| compound | space group | system | theory | remark | result |
|---|---|---|---|---|---|
| product complex of the gas-phase ligand exchange Pt(MeCp)(CH3)3 + Al(C2H5)3 → Pt(C2H5)(MeCp)(CH3)2 + Al(C2H5)2(CH3) | - | S = 0 | PW6B95-D3(BJ)//ωB97X-D3(BJ) | not checked against measurements | enthalpy at 298 K relative to the separated reactants -46.2 kJ/mol |
| rutile (titanium dioxide) | - | point defect Fe_Ti, total magnetic moment 4 μB for q = 0 and 5 μB for q = -1 | DD-r2SCAN + one-dimensional multiphonon theory with HSE06 coupling | depends on the cell's size; the host also self-traps holes; from an extrapolated curve; other routes probably dominate; such values missed their lab check badly, and real capture can be far faster | direct multiphonon capture cross-section at 300 K (hole capture at charge -1) 1.9e-17 cm² |
| indium gallium oxide (amorphous, 1 In per 5 Ga) | - | Ga atom (bonded to 4 O; 3.91 Å from the defect) at interstitial H (charge -1; as a hydroxyl; nearest metals Ga at 2.4 Å, Ga at 2.5 Å, Ga at 2.5 Å, Ga at 2.7 Å and Ga at 2.8 Å) | DFT-r2SCAN | not checked against measurements; a learned potential made the glass; metals trap two of the electrons, and in HSE06 such forms are almost never as stable as charge +1; without the cell's charged background, about 0.2 eV higher per unit of positive charge; with the core hole its sign may differ | initial-state Ga 1s binding-energy shift (relative to its element's mean in the defect-free film) 0.18 eV; initial-state Ga 1s binding-energy shift (relative to the same atom without the defect) -0.01 eV |
| gallium zinc oxide (amorphous, 2 Ga per 1 Zn) | - | Zn atom (bonded to 4 O at 1.98 to 2.13 Å), undefected host, quenched structure no. 4 | DFT-r2SCAN | such values missed their lab check; a learned potential made the glass | quadrupole coupling C_Q of ⁶⁷Zn -21.4 MHz; field-gradient asymmetry η 0.85 |
| Ir in place of one Si atom 4.1 Å below the Si-terminated NbSi2(10-12) surface | - | - | r2SCAN+rVV10 on rescaled rev-vdW-DF2 geometries | the same calculation in rev-vdW-DF2 missed its lab check on pure metals | substitution energy (Ir taken from solid Ir, Si returned to solid Si) 1.54 eV |
| orthorhombic titanium monosilicide | Pnma | titanium atoms randomly occupying silicon lattice sites, defect site fraction 12.0/100 overall, 24% on Si sites, spin-polarized with FM initial guess | r2SCAN on PBEsol geometries | some moments ended antiparallel, which may not be the lowest order; the lattice partly rebuilt itself on relaxing; a cell changed shape, which a film might not allow; this functional tends to overestimate metals' moments; relaxed without spin | mean size of an atom's magnetic moment 0.08 μB; largest size of an atom's magnetic moment 0.72 μB |
| monoclinic ZrO2 of space group P21/c doped with V at a 6.25% cation-site fraction and N at a 3.12% anion-site fraction | - | fully relaxed, single Zr30V2O62N2 SQS | DFT-HSE06 | - | mean static permittivity (at fixed strain) 20.1; lowest principal static permittivity (at fixed strain) 17.6; middle principal static permittivity (at fixed strain) 21.3; highest principal static permittivity (at fixed strain) 21.4 |
| the reaction cyclo[C(CHC)CHCHCHCH]* → cyclo[C(CC)CHCHCHCH]* + H* on Al/Ru-terminated RuAl(110) | - | - | r2SCAN+rVV10//rev-vdW-DF2 | not checked against measurements; the slab's lower magnetic state isn't used | reaction energy (each species adsorbed separately) -0.11 eV |
| the reaction N2H4* → NH2NH* + H* on Ru(10-15) precovered with 8.9 NH per nm² | - | 1.35 nm² cell | optB88-vdW//rev-vdW-DF2 | the same calculation in rev-vdW-DF2 missed its lab check on clean surfaces' barriers; any barrier to entering the layer is left out | energy of the transition state relative to the gas-phase reactant -0.22 eV |
| Pt(111)/monoclinic HfO2(010)/Pt(111) stack | - | O atom (bonded to 3 Hf at 2.02 to 2.22 Å; 2.6 Å from the defect's centre; 3.7 Å into the monoclinic HfO2(010) from the electrode's outer plane) at interstitial O (1.9 Å into the monoclinic HfO2(010) from the electrode's outer plane) in a stack | r2SCAN ΔSCF | atoms' shifts narrowly missed their lab check; one small model of the interface; the oxide's binding energies are probably too high | core-level O 1s binding energy (from the Fermi level, calibrated to one measured line) 529.65 eV |
| Ga vacancy near the interface between Al2O3 and As-terminated In0.5Ga0.5As(001) | - | depth 2.4 Å into In0.5Ga0.5As from interface 1 (top As-terminated In0.5Ga0.5As(001)/Al2O3 interface), bonded to 4 As | DFT-HSE06 | one site in one model; the defect moves or rebonds away from this site | net spin moment (charge state +1) 0.00 μB; shortest distance across the vacancy, As-As (charge state +1) 2.42 Å |
| amorphous In-Ga-Zn oxide (In:Ga:Zn = 2:1:1) | - | O atom (of a hydroxyl; neighbours In at 2.18 Å (which has 5 O), In at 2.30 Å (6 O), In at 2.31 Å (5 O); H at 0.973 Å; 0.97 Å from the defect) at an O vacancy holding two H (charge +2; as one H on metal and a hydroxyl; the missing O was bonded to 1 In, 2 Ga and 1 Zn; nearest metals Ga at 1.7 Å, Zn at 2.0 Å, In at 2.2 Å, Ga at 2.9 Å and In at 3.8 Å) | DFT-r2SCAN | not checked against measurements; a learned potential made the glass; without the cell's charged background, about 0.2 eV higher per unit of positive charge; with the core hole its sign may differ | initial-state O 1s binding-energy shift (relative to its element's mean in the defect-free film) 0.97 eV; initial-state O 1s binding-energy shift (relative to the same atom without the defect) 0.85 eV |